Within r2SCAN+rVV10, Ge3NaP3 (Pmc21) is found to have a shear modulus of 20 GPa and a modulus of elasticity in tension of 50 GPa.